[transition-state theory on r²SCAN+rVV10] α-cristobalite SiO₂(101) at a hydroxyl coverage of 4.9 nm⁻² (one OH per silanol Si), reaction Sn-O-H* + GaMe3 → Sn-O-GaMe2* + CH4 (next cycle's ligand exchange; following O-H* + SnCl4 → O-SnCl3* + HCl and then O-SnCl3* + H2O → O-SnCl2(OH)* + HCl and then O-SnCl2(OH)* + H2O → O-SnCl(OH)2* + HCl and then O-SnCl(OH)2* + H2O → O-Sn(OH)3* + HCl; the grafted Sn is bonded to one O and one OH of the surface), 1.63 nm² cell (remark: this method missed its lab check on barriers; the starting surface has a lower form): log10 of the reaction rate per free site (s⁻¹) from the gas phase at 1 Torr and 200 °C = 3.3, log10 of the reaction rate per free site (s⁻¹) from the gas phase at 1 Torr and 300 °C = 2.9, log10 of the reaction rate per free site (s⁻¹) from the gas phase at 1 Torr and 400 °C = 2.5, common logarithm of the rate coefficient in s⁻¹ for reaction from the adsorbed state at T = 100 °C = 3.3, common logarithm of the rate coefficient in s⁻¹ for reaction from the adsorbed state at T = 200 °C = 5.2, common logarithm of the rate coefficient in s⁻¹ for reaction from the adsorbed state at T = 300 °C = 6.4
[RPBE//r²SCAN+rVV10] clean InP (110), reaction Sb (adatom) + P (top layer) → Sb (top layer) + P (adatom) (an adatom's exchange into the top layer), 1.47 nm² cell (remark: not checked against measurements): activation energy = 0.95 eV, Ea,rev (from an intermediate) = 0.53 eV
[r²SCAN] amorphous oxide with a metal composition of In:Ga:Zn = 1:2:1, O atom (bonded to 1 In, 1 Ga and 1 Zn; 2.92 Å from the defect) at an O vacancy holding one H (charge +1; as H on metal; the missing O was bonded to 2 Ga and 1 Zn; nearest metals Ga at 1.7 Å, Zn at 2.2 Å, Ga at 2.9 Å, Ga at 3.0 Å and Zn at 3.3 Å) (remark: such values missed their lab check; a learned potential made the glass; includes a lasting rearrangement of the glass): C_Q(¹⁷O) = 5.18 MHz, asymmetry ηQ of the quadrupole coupling tensor = 0.47
[HSE] interstitial H near the interface of Hf₀.₅Zr₀.₅O₂/SiO₂ on Si(001), 0.6 Å into the amorphous SiO2 from interface 2, the first interface of SiO2 with Hf0.5Zr0.5O2, bonded to 1 O at charge +1, bonded to 1 Hf at charge -1 (remark: one site in one model; the H stays a proton, with its electrons on the stack's own atoms; this method missed its lab check): one third of the trace of the 91Zr hyperfine tensor A, atom with the most spin, charge state 0 = -124.6 MHz
[r²SCAN] O_i near the m-HfO₂(001)/a-SiO₂ interface, 2.2 Å into the monoclinic HfO2 from interface 1, bonded to 2 Hf + 1 O at charge +2, bonded to 2 Hf + 1 Si at charge -2, Fermi level at the VBM of monoclinic HfO2, against O2 molecules (remark: one site in one model; the defect moves or rebonds away from this site; not converged with the cell's size; its depth differs with its charge; not checked against measurements): defect formation energy in charge state -1 = 2.55 eV, defect formation energy in charge state -2 = 3.58 eV
[RPBE] Fe segregated at the Σ3 (111)[11̄0] symmetric tilt grain boundary in fcc Cu, one solute atom per 0.66 nm² (remark: only its sign in r2SCAN was checked against measurements): Rice-Wang embrittlement energy per solute atom, signed negative for embrittlers and positive for cohesion enhancers, solute at its lowest-energy site on either fracture surface = 0.01 eV
[rev-vdW-DF2] a-HfO₂ with 6.7 surface OH sites per nm², band of the bend of OH bonded to two Hf (mixed with the rock of CH3 bonded to Si; the lower in wavenumber of 2 such; 2 modes per cell) at the reacting site after the step O-H* + SiMe3(NMe2) → O-SiMe3* + HNMe2, 1.2 nm² cell (remark: such values missed their lab check in r2SCAN+rVV10; one small patch, and a learned potential made the glass; the product may have lower forms): intensity-weighted band center in the harmonic approximation = 770 1/cm
[RPBE ΔSCF on r²SCAN+rVV10 geometries] bare TiSi₂ (001) substrate (C54 phase), C atom (bonded to 3 H and C, and to Ti of the surface; one of 2 alike) of intact adsorbed Ti(OiPr)4, coverage 0.64 per nm² (remark: its lab check passed, but had no case like this; the thin slab distorts; the surface is metastable, as it has a lower form): binding energy of the C 1s photoemission line (zero at the Fermi level, calibrated using one measured line) = 285.03 eV
[PBEsol on HSE06 geometries] AlN, Ge–Ge complex (Ge_Al–Ge_Al), charge -1, spin 1/2, about Cs symmetry, nucleus: Ge with 4 N at 1.88 to 2.01 Å, part of the defect and with the most spin (remark: this charge is never the stable one): ⁷³Ge NQCC (eQV_zz/h) = -29.4 MHz, site spin magnetisation (Voronoi-cell integration) = 0.253 electrons
[HSE06 on r²SCAN geometries] single interstitial Ir atom in a-Ta₂O₅, charge +1, Fermi level at mid-gap, mean over cells' lowest sites (remark: not checked against measurements; a learned potential made the glass): E_sol (ref. free Ir atom) = -4.38 eV
[B3LYP-D4/C-PCM] Hf–O bond scission in Hf(OH)₃-OHf(OH)₃, a molecular model of HfO₂, via acidic hydrolysis with H₃O⁺ in water, 4 further explicit waters, etchant at 1 mol/L, hydrolysis (remark: this method missed its lab check; the metal has fewer neighbors than in many solids, so may react far more easily than its film; the metal may hold too few waters; ωB97M-V's barriers on metals are below measured ones; forms with a further bridge, which can be much lower, were left out): increase in Gibbs energy at 25 °C across the pair of points setting the barrier in ωB97M-V = 50.2 kJ/mol
[r²SCAN] amorphous oxide of Ga and Zn in the atomic ratio 1:5, O atom (bonded to 2 Ga and 2 Zn; 2.59 Å from the defect) at an O vacancy holding one H (charge -1; as H on metal; the missing O was bonded to 1 Ga and 3 Zn; nearest metals Ga at 1.6 Å, Zn at 1.8 Å, Zn at 2.1 Å, Zn at 2.7 Å and Ga at 3.2 Å) (remark: such values missed their lab check; a learned potential made the glass; metals trap two of the electrons, and in HSE06 such forms are almost never as stable as charge +1; the sign means little, as η is near 1): C_Q(¹⁷O) = 2.39 MHz, asymmetry ηQ of the quadrupole coupling tensor = 0.91
[r²SCAN+rVV10] GeH4 adsorbed on bare wurtzite ZnO(10-10), coverage 0.75 per nm², intact (remark: not checked against measurements; at best metastable, as a reacted form is lower in r2SCAN+rVV10): adsorption energy (negative if bound) = -0.54 eV
[r²SCAN] initially bare Ge(100), with buckled dimers (p(2×2)), then modified (added O: 1.6 per nm²), recoil ejection of O from the surface, kick along the outward normal to the O atom, which has 2 O-Ge bonds to the surface and lies 0.10 Å below the highest atom, 1.28 nm² cell at 0 K (remark: Bader's method divides the host's own bonds unreliably): pre-recoil average Bader net charge of the germanium atoms bonded to it = 0.93 e
[harmonic transition-state theory on RPBE//rev-vdW-DF2] HCOOH* + I* → HCOO* + HI* over Mo(321) at an I precoverage of 5.4 per nm², 1.11 nm² cell (remark: the layer rearranges into a higher form than its reference, and a lower one may exist; the path's real top is probably higher; only an estimate, as no saddle converged): log10 k_fwd (s⁻¹ per site, unit coverages) at 200 °C = 10.9, log10 k_fwd (s⁻¹ per site, unit coverages) at 300 °C = 11.5, log10 k_fwd (s⁻¹ per site, unit coverages) at 400 °C = 11.9, log10 of the reverse rate constant in s⁻¹ at 300 °C, per site at unit coverages = 6.6
[HSE] InP, migration of the C interstitial, path: the lowest for long-range travel, charge +2 (remark: a rival form or path lies close; the same calculation in r2SCAN missed its lab check): ΔP_min, lowest principal value of the transition-state elastic dipole tensor less the orientational average of the ground-state one (P > 0 for expansion) = -8.0 eV, intermediate principal component of the activation elastic dipole, saddle point minus orientation-averaged ground state (positive if it expands the crystal) = 0.4 eV, maximum eigenvalue of the elastic dipole difference P_saddle − ⟨Pgs⟩, with ⟨ ⟩ the average over orientations (positive = expansive) = 4.6 eV